First-principles data

Task: estimate the r2SCAN ΔSCF result for an O atom (neighbours Zn at 1.95 Å (which has 3 O), Zn at 1.99 Å (4 O), Ga at 2.06 Å (5 O), Zn at 2.11 Å (5 O); 2.63 Å from the defect) at an O vacancy (charge +2; the missing O was bonded to 4 Zn; nearest metals Zn at 2.2 Å, Zn at 2.6 Å, Zn at 2.8 Å, Ga at 3.1 Å and Zn at 3.3 Å) in amorphous oxide of Ga and Zn in the atomic ratio 1:2 (remark: not checked against measurements; a learned potential made the glass; includes a lasting rearrangement of the glass; without the cell's charged background, about 0.2 eV higher per unit of positive charge).
Answer: core-level O 1s binding-energy shift (relative to its element's mean in the defect-free film) 0.06 eV

Q: What does r2SCAN ΔSCF give for Zr on Hf's site next to interstitial N in monoclinic HfO2 (P21/c) (charge -1, on the O site with 3 Hf at 2.04 to 2.14 Å, atom: O with 1 N at 1.51 Å, 2 Hf at 2.10 to 2.30 Å and 1 Zr at 2.19 Å, 1.5 Å from the defect) (remark: such values missed their lab check)?
A: The core-level O 1s binding-energy shift (relative to the same site in the perfect crystal) is 1.34 eV, the core-level O 1s binding-energy shift (relative to the mean over O's sites in the perfect crystal) is 1.09 eV, the initial-state part of the O 1s shift (relative to the same site in the perfect crystal) is 1.52 eV and the final-state (screening) part of the O 1s shift (relative to the same site in the perfect crystal) is -0.18 eV.

Task: estimate the PBEsol ΔSCF on HSE06 geometries result for an O atom (bonded to 2 Si at 1.62 to 1.64 Å and 1 In at 2.48 Å; 5.0 Å from the defect's centre; 0.5 Å into the amorphous SiO2 from the interface) at an O vacancy (charge 0; 2.9 Å into the amorphous SiO2 from the interface) in a stack of simulation model 2 of a non-crystalline SiO2 layer over non-crystalline InGaZnO4 (remark: atoms' shifts narrowly missed their lab check; one small model of the interface; includes a wider rearrangement of the stack; atoms move off their sites; the carrier is trapped on other atoms nearby; includes this model's interface dipole; not converged with the cell's size).
Answer: core-level O 1s binding-energy shift (relative to the mean line inside the amorphous InGaZnO4 without the defect) 1.93 eV and initial-state part of the O 1s shift (relative to the mean line inside the amorphous InGaZnO4 without the defect) 0.53 eV

Task: estimate the r2SCAN ΔSCF result for B_Si-Mg_Si in alpha-quartz SiO2 (charge -1, atom: O with 1 O at 1.57 Å, 1 Si at 1.82 Å and 1 Mg at 1.92 Å, part of the defect) (remark: such values missed their lab check; less sure, as charge may have moved towards the hole).
Answer: core-level O 1s binding-energy shift (relative to the perfect crystal) -0.78 eV and final-state (screening) part of the O 1s shift (relative to the perfect crystal) -0.65 eV

Task: estimate the r2SCAN ΔSCF on HSE06 geometries result for an O atom (bonded to 2 Si at 1.62 to 1.69 Å with an angle of 154°; 2.2 Å from the defect's centre; 1.9 Å into the Si from the interface) at a Si vacancy (charge -1; spin moment 1 μB; 2.1 Å into the Si from the interface) in a stack of SiO2 on Si(001) under 1.5% biaxial tensile strain (remark: atoms' shifts narrowly missed their lab check; one small model of the interface; the mean of any spin-split line; atoms move off their sites; includes this model's interface dipole).
Answer: core-level O 1s binding-energy shift (relative to the mean line inside the amorphous SiO2 without the defect) -2.41 eV

Q: What does HSE06 ΔSCF give for an O atom (bonded to 2 Zr at 2.05 to 2.15 Å and 1 Hf at 2.21 Å; 1.5 Å from the defect's centre; 3.2 Å into the amorphous Hf0.5Zr0.5O2 from the interface) at an O vacancy (charge +2; 2.7 Å into the amorphous Hf0.5Zr0.5O2 from the interface) in a stack of all-amorphous Hf0.5Zr0.5O2-on-SiO2 stack (remark: atoms' shifts narrowly missed their lab check; one small model of the interface; includes a wider rearrangement of the stack; atoms move off their sites)?
A: The core-level O 1s binding-energy shift (relative to the mean line inside the amorphous Hf0.5Zr0.5O2 without the defect) is 0.46 eV.

Task: estimate the PBEsol ΔSCF on HSE06+D3(BJ) geometries result for an O atom (bonded to 3 Hf at 2.00 to 2.18 Å; 2.4 Å from the defect's centre; 4.1 Å into the amorphous HfO2 from the interface) at an O vacancy (charge +1; spin moment 1 μB; 3.2 Å into the amorphous HfO2 from the interface) in a stack of single-layer WS2 with an amorphous HfO2 overlayer (remark: atoms' shifts narrowly missed their lab check; one small model of the interface; the mean of any spin-split line).
Answer: core-level O 1s binding-energy shift (relative to the same atom without the defect) 0.40 eV

Q: What does LAK ΔSCF on r2SCAN geometries give for an O atom (bonded to 2 Hf at 2.01 to 2.18 Å and 1 Ta at 2.03 Å; 2.2 Å from the defect's centre; 2.1 Å into the amorphous HfO2 from the electrode's outer plane) at interstitial H (1.8 Å into the amorphous HfO2 from the electrode's outer plane) in a stack of sandwich of non-crystalline HfO2 between TaN(001) slabs (oxygen content raised by 4.8 atoms per nm²) (remark: atoms' shifts narrowly missed their lab check; one small model of the interface; the stack has a lower, rebuilt form)?
A: The core-level O 1s binding-energy shift (relative to the same atom without the defect) is -0.34 eV.

Task: estimate the LAK ΔSCF on r2SCAN geometries result for an O atom (neighbours Zn at 1.89 Å (which has 3 O), Zn at 1.95 Å (4 O), Zn at 2.10 Å (5 O), In at 2.19 Å (5 O)) in amorphous In-Zn oxide (In:Zn = 1:5) (defect-free, quenched sample 6) (remark: not checked against measurements; a learned potential made the glass).
Answer: core-level O 1s binding-energy shift (relative to its element's mean in the defect-free film) 0.12 eV

Task: estimate the r2SCAN ΔSCF result for an O atom (neighbours Ga at 1.83 Å (which has 4 O), Ga at 1.92 Å (4 O), Ga at 1.98 Å (5 O); 1.82 Å from the defect) at an O vacancy (charge +2; the missing O was bonded to 3 Ga; nearest metals Ga at 2.0 Å, Ga at 2.2 Å, Ga at 2.6 Å, Ga at 3.1 Å and Ga at 3.4 Å) in am-Ga2O3 (remark: not checked against measurements; a learned potential made the glass; without the cell's charged background, about 0.2 eV higher per unit of positive charge).
Answer: core-level O 1s binding-energy shift (relative to its element's mean in the defect-free film) 0.65 eV

Q: What does r2SCAN ΔSCF give for an O atom (of a hydroxyl; neighbours Ga at 1.83 Å (which has 4 O), In at 2.16 Å (6 O), In at 2.26 Å (7 O); H at 1.110 Å; 1.11 Å from the defect) at interstitial H (charge +1; as a hydroxyl; nearest metals Ga at 2.4 Å, Ga at 2.5 Å, In at 2.6 Å, In at 2.6 Å and In at 2.7 Å) in amorphous In-Ga oxide (In:Ga = 1:1) (remark: a learned potential made the glass; without the cell's charged background, about 0.2 eV higher per unit of positive charge)?
A: The core-level O 1s binding-energy shift (relative to its element's mean in the defect-free film) is 0.79 eV.

Q: What does r2SCAN ΔSCF give for an O atom (of a hydroxyl; neighbours Zn at 1.97 Å (which has 4 O), In at 2.14 Å (6 O); H at 1.004 Å; 1.0 Å from the defect) at interstitial H (charge -1; as a hydroxyl; nearest metals Zn at 2.3 Å, In at 2.5 Å, Zn at 2.6 Å, In at 2.8 Å and In at 2.8 Å) in amorphous In-Ga-Zn-O (In:Ga:Zn = 2:1:3) (remark: a learned potential made the glass; it may ionize in a larger cell; metals trap two of the electrons, and in HSE06 such forms are almost never as stable as charge +1; without the cell's charged background, about 0.2 eV higher per unit of positive charge)?
A: The core-level O 1s binding-energy shift (relative to its element's mean in the defect-free film) is 0.63 eV.

Q: What does LAK ΔSCF on r2SCAN geometries give for an O atom (bonded to 3 Hf at 2.04 to 2.09 Å; 3.0 Å from the defect's centre; 4.4 Å into the monoclinic HfO2(010) from the electrode's outer plane) at Si on Hf's site (2.0 Å into the monoclinic HfO2(010) from the electrode's outer plane) in a stack of sandwich of m-phase HfO2(010) between tungsten (110) slabs (oxygen content raised by 5.6 atoms per nm²) (remark: atoms' shifts narrowly missed their lab check; one small model of the interface; includes a wider rearrangement of the stack; the shift's zero is unsure by a few tenths of an eV)?
A: The core-level O 1s binding-energy shift (relative to the mean line 3 to 5.5 Å from the metal in the monoclinic HfO2(010) without the defect) is -0.31 eV.

Task: estimate the HSE06 ΔSCF on r2SCAN geometries result for an O atom (neighbours Ga at 1.85 Å (which has 5 O), Ga at 1.96 Å (5 O), In at 2.08 Å (5 O)) in amorphous oxide of In and Ga in the atomic ratio 2:1 (defect-free quenched configuration #5) (remark: not checked against measurements; a learned potential made the glass).
Answer: core-level O 1s binding-energy shift (relative to its element's mean in the defect-free film) 0.14 eV

Q: What does PBEsol ΔSCF on r2SCAN geometries give for Ag_Hf in ordered Hf0.5Zr0.5O2 (Pc) (polar orthorhombic phase, Hf and Zr in alternate (001) planes, charge -1, atom: O with 2 Zr at 2.06 to 2.17 Å, 1 Hf at 2.09 Å and 1 Ag at 2.58 Å, 2.6 Å from the defect) (remark: such values missed their lab check)?
A: The core-level O 1s binding-energy shift (relative to the same site in the perfect crystal) is -0.78 eV and the core-level O 1s binding-energy shift (relative to the mean over O's sites in the perfect crystal) is -0.55 eV.

Q: What does HSE06 ΔSCF give for an O atom (bonded to 1 P at 1.65 Å and 1 Si at 1.67 Å with an angle of 158°; bonded to the added P; 0.1 Å into the Si from the interface) at a Si dangling bond (backed by two Si and one O) with P in place of the Si (charge 0; 0.5 Å into the Si from the interface) in a stack of Al2O3 on (001)-oriented Si (remark: atoms' shifts narrowly missed their lab check; one small model of the interface)?
A: The core-level O 1s binding-energy shift (relative to the same atom without the defect) is 0.12 eV.

Q: What does CCSD(T) with a fixed core hole on r2SCAN+rVV10 geometries give for an O atom (bonded to 2 C) of gaseous tetrahydrofuran (THF) (isolated molecular species)?
A: The core-level O 1s binding-energy shift (relative to O bonded to 2 H in gaseous H2O) is -1.82 eV.

Task: estimate the r2SCAN ΔSCF result for an O atom (neighbours Ga at 1.88 Å (which has 4 O), Zn at 2.06 Å (4 O), Zn at 2.12 Å (5 O), In at 2.25 Å (6 O)) in amorphous In-Ga-Zn-O (In:Ga:Zn = 5:1:3) (defect-free quenched configuration #6) (remark: not checked against measurements; a learned potential made the glass).
Answer: core-level O 1s binding-energy shift (relative to its element's mean in the defect-free film) 0.31 eV

Q: What does PBEsol ΔSCF on r2SCAN+rVV10 geometries give for an O atom (bonded to C, and to Zr of the surface) of intact adsorbed benzaldehyde on hydroxylated monoclinic ZrO2(-111), with 4.5 bridging OH per nm² (coverage 0.75 per nm²) (remark: not checked against measurements; a bond of the surface opens)?
A: The core-level O 1s binding-energy shift (relative to O bonded to C in gaseous benzaldehyde) is -1.94 eV.

Q: What does r2SCAN ΔSCF give for an O atom (neighbours Zn at 1.97 Å (which has 4 O), In at 2.15 Å (4 O), In at 2.22 Å (6 O), In at 2.34 Å (6 O); 2.69 Å from the defect) at an O vacancy (charge +2; the missing O was bonded to 3 In; nearest metals In at 2.0 Å, In at 2.5 Å, In at 3.4 Å, In at 3.5 Å and In at 3.7 Å) in amorphous oxide of In and Zn in the atomic ratio 2:1 (remark: not checked against measurements; a learned potential made the glass; without the cell's charged background, about 0.2 eV higher per unit of positive charge)?
A: The core-level O 1s binding-energy shift (relative to its element's mean in the defect-free film) is 0.33 eV.

Q: What does PBEsol ΔSCF on r2SCAN geometries give for Si_C-O_i in 4H-SiC (P6_3mc) (4H polytype, charge 0, on the C site with 4 Si at 1.89 Å, atom: O with 2 Si at 1.59 to 1.61 Å, part of the defect) (remark: such values missed their lab check)?
A: The core-level O 1s binding-energy shift (relative to O on C's site at charge +2) is -3.00 eV.

Q: What does r2SCAN ΔSCF on HSE06 geometries give for an O atom (bonded to 2 Si at 1.61 to 1.65 Å with an angle of 138°; 3.3 Å from the defect's centre; 0.4 Å into the amorphous SiO2 from the interface) at a Si dangling bond (backed by three Si, a centre of the Pb family) (charge 0; spin moment 1 μB; 1.0 Å into the Si0.75Ge0.25 from the interface) in a stack of SiO2/Si0.75Ge0.25(110) system with the in-plane lattice parameter fixed to that of Si (remark: atoms' shifts narrowly missed their lab check; one small model of the interface; the mean of any spin-split line)?
A: The core-level O 1s binding-energy shift (relative to the same atom without the defect) is -0.01 eV.

Q: What does r2SCAN ΔSCF give for an O atom (bonded to 2 Hf at 1.90 to 1.97 Å with an angle of 132°; 2.3 Å from the defect's centre; 2.3 Å into the amorphous HfO2 from the electrode's outer plane) at a Ti vacancy (in the electrode's outer plane) in a stack of amorphous HfO2 between TiN(001) electrodes (remark: atoms' shifts narrowly missed their lab check; one small model of the interface; the stack has a lower, rebuilt form; the shift's zero is unsure by a few tenths of an eV)?
A: The core-level O 1s binding-energy shift (relative to the mean line 3 to 5.5 Å from the metal in the amorphous HfO2 without the defect) is -1.32 eV.

Q: What does LAK ΔSCF on r2SCAN geometries give for the O atom (of those within 4 Å) whose 1s level changes most at interstitial H (charge -1) in amorphous oxide of Ga and Zn in the atomic ratio 1:1 (remark: not checked against measurements; a learned potential made the glass; without the cell's charged background, about 0.2 eV higher per unit of positive charge; some sites aren't minima in HSE06; some sites include a lasting rearrangement of the glass; most sites probably have a lower form)?
A: The core-level O 1s binding-energy shift (relative to its element's mean in the defect-free film, mean over the 6 sites where it's bonded to 1 Ga and 3 Zn) is -0.26 eV.

Task: estimate the r2SCAN ΔSCF on r2SCAN+rVV10 geometries result for an O atom (bonded to C, and to Si of the surface; accepting an H bond from O) of intact adsorbed MeCHO on a-Si2N2O with 1.7 NH2/nm², 3.4 OH/nm² and 3.4 NH/nm² (at a coverage of 0.85/nm²) (remark: not checked against measurements; one small patch, and a learned potential made the glass; the surface is metastable, as it has a lower form; at best metastable, as a reacted form is lower).
Answer: core-level O 1s binding-energy shift (relative to O bonded to C in gaseous MeCHO) -1.45 eV, initial-state part of the O 1s shift (relative to O bonded to C in gaseous MeCHO) 0.21 eV and final-state (screening) part of the O 1s shift (relative to O bonded to C in gaseous MeCHO) -1.66 eV

Q: What does LAK ΔSCF on r2SCAN geometries give for an O atom (neighbours Zn at 1.84 Å (which has 4 O), Zn at 1.88 Å (4 O), Zn at 1.89 Å (4 O); 3.08 Å from the defect) at an O vacancy holding two H (charge 0; as two H on metals; the missing O was bonded to 4 Zn; nearest metals Zn at 2.0 Å, Zn at 2.1 Å, Zn at 2.4 Å, Zn at 2.8 Å and Zn at 2.9 Å) in amorphous Ga-Zn oxide (Ga:Zn = 1:5) (remark: not checked against measurements; a learned potential made the glass; includes a lasting rearrangement of the glass)?
A: The core-level O 1s binding-energy shift (relative to its element's mean in the defect-free film) is -0.84 eV.

Task: estimate the r2SCAN ΔSCF on HSE06 geometries result for an O atom (bonded to 2 Al at 1.72 to 1.73 Å and 1 In at 2.24 Å; 2.9 Å from the defect's centre; 0.6 Å into the amorphous In3GaZn2O8 from the interface) at an O vacancy (charge 0; 1.2 Å into the amorphous Al2O3 from the interface) in a stack of all-amorphous Al2O3-on-In3GaZn2O8 stack (remark: atoms' shifts narrowly missed their lab check; one small model of the interface).
Answer: core-level O 1s binding-energy shift (relative to the mean line inside the amorphous In3GaZn2O8 without the defect) 0.07 eV

Q: What does HSE06 ΔSCF give for an O atom (bonded to 2 Si at 1.57 to 1.78 Å with an angle of 152°; 2.3 Å from the defect's centre; 5.6 Å into the amorphous SiO2 from the interface) at interstitial H (charge -1; 4.5 Å into the amorphous SiO2 from the interface) in a stack of amorphous Al2O3 on amorphous SiO2 (remark: atoms' shifts narrowly missed their lab check; one small model of the interface; includes this model's interface dipole)?
A: The core-level O 1s binding-energy shift (relative to the mean line inside the amorphous Al2O3 without the defect) is -2.26 eV.

Q: What does PBEsol ΔSCF on HSE06 geometries give for an O atom (bonded to 3 Ga at 1.89 to 2.09 Å and 1 In at 2.41 Å; 2.3 Å from the defect's centre; 6.5 Å into the amorphous InGa3Zn2O8 from the interface) at an O vacancy (charge 0; 6.5 Å into the amorphous InGa3Zn2O8 from the interface) in a stack of all-amorphous Al2O3-on-InGa3Zn2O8 stack (remark: atoms' shifts narrowly missed their lab check; one small model of the interface)?
A: The core-level O 1s binding-energy shift (relative to the same atom without the defect) is -0.14 eV, the initial-state part of the O 1s shift (relative to the same atom without the defect) is 0.27 eV and the final-state (screening) part of the O 1s shift (relative to the same atom without the defect) is -0.41 eV.

Q: What does HSE06 ΔSCF on r2SCAN geometries give for an O atom (neighbours Zn at 2.00 Å (which has 4 O), In at 2.03 Å (5 O), In at 2.23 Å (6 O), In at 2.39 Å (6 O); 2.11 Å from the defect) at an O vacancy (charge +2; the missing O was bonded to 4 In; nearest metals In at 1.8 Å, In at 2.4 Å, In at 2.9 Å, In at 3.0 Å and Zn at 3.2 Å) in amorphous oxide of In and Zn in the atomic ratio 5:1 (remark: not checked against measurements; a learned potential made the glass; without the cell's charged background, about 0.2 eV higher per unit of positive charge)?
A: The core-level O 1s binding-energy shift (relative to its element's mean in the defect-free film) is 0.28 eV.

Task: estimate the RPBE ΔSCF on r2SCAN+rVV10 geometries result for an O atom (bonded to S) of intact adsorbed MeSO3H on clean Co(0001) (at a coverage of 1.19/nm²) (remark: not checked against measurements; at best metastable, as a reacted form is lower).
Answer: core-level O 1s binding-energy shift (relative to O bonded to S in gaseous MeSO3H, after adding the adsorbate-free surface's work function) -1.27 eV

Task: estimate the HSE06 ΔSCF on r2SCAN geometries result for La_Zr-P_Si in zircon-type ZrSiO4 (charge 0, atom: O with 1 P at 1.53 Å, 1 Zr at 2.26 Å and 1 La at 2.51 Å, 1.5 Å from the defect) (remark: such values missed their lab check).
Answer: core-level O 1s binding-energy shift (relative to the perfect crystal) 0.87 eV